r²SCAN run on MnGeS₂ (C2/m, monoclinic) finished: net moment = 0.00 μB per atom
GGA-PBE run on VSeTe, sheet finished: net moment = 0.33 μB per atom
DFT-LDA run on CuCrNI (R3m, rhombohedral), P = 4 GPa (remark: not the ground state) finished: net moment = 0.75 μB per atom
GGA-PBEsol run on BaMnPAs (I4/mmm, tetragonal), -0.8% (110) biaxial strain finished: net moment = 0.00 μB per atom
GGA-PBEsol run on AgCrP₂Se₆, two-dimensional structure, uniaxially strained in-plane by +3.6%, normal to a shortest lattice vector finished: net moment = 0.30 μB per atom
GGA-PBEsol run on WNb₂VO₈ (Pm, monoclinic), uniaxial strain ∥ [100]: -3% (remark: doubtful) finished: net moment = 0.14 μB per atom
revPBE run on FeCo2Ni (R-3m) finished: net moment = 1.63 μB per atom
vdW-DF-cx run on CoCu (Cmmm, orthorhombic) finished: net moment = 0.79 μB per atom
GGA-PBE run on vanadium diselenide, two-dimensional structure (remark: doubtful) finished: net moment = 0.24 μB per atom
GGA-PBE run on PtNiCu₂ (Pmm2, orthorhombic) finished: net moment = 0.06 μB per atom
HSE run on MoTiTe4 (P4/mmm), -0.75% biaxial strain in the (001) plane finished: net moment = 0.51 μB per atom
GGA-PBE run on Hf₂TaTiO₈ (P-4m2, tetragonal) finished: net moment = 0.05 μB per atom
r²SCAN run on O3-type sodium chromium disulfide finished: net moment = 0.75 μB per atom
DFT-LDA run on CoSbO₄ (I-4m2, tetragonal), under biaxial strain of +1.6% in the (100) plane, other dimensions fixed (remark: doubtful) finished: net moment = 0.14 μB per atom
r²SCAN run on Ca₅Mn₄O₉ (Cm, monoclinic) finished: net moment = 0.00 μB per atom
revPBE run on cubic chromium mononitride (remark: not the ground state) finished: net moment = 1.32 μB per atom
PBE+U run on NaGdCl₄ (P-1, triclinic) finished: net moment = 1.17 μB per atom
GGA-PBE run on Bi₂MnFeO₆ (P4/mmm, tetragonal) finished: net moment = 0.65 μB per atom
PBE+U run on BaSrMn₃F₁₀ (C2/m, monoclinic) finished: net moment = 0.00 μB per atom
r²SCAN run on ferrite (iron) finished: net moment = 2.65 μB per atom [experiment: saturation moment per atom 2.2 μB (bcc, 0 K)]
GGA-PBEsol run on Ba₂SnRuO₆ (P4/mmm, tetragonal) finished: net moment = 0.21 μB per atom
r²SCAN run on Co4N (Pm-3m) finished: net moment = 1.35 μB per atom
HSEsol run on Cs₃CoF₆ (Fm-3m, cubic) (remark: not the ground state) finished: net moment = 0.40 μB per atom
GGA-PBE run on Mn₂Nb₄Si₃Ge₂ (Ibam, orthorhombic) finished: net moment = 0.00 μB per atom